DFT results

| Crystal | Symmetry | System | Method | Span of ⁵⁷Fe chemical isomer shifts among the iron sites [mm/s] | QS of ⁵⁷Fe [mm/s] |
|---|---|---|---|---|---|
| NbFeAl | Amm2 | element: Fe | r2SCAN | 0.15 | 0.64 |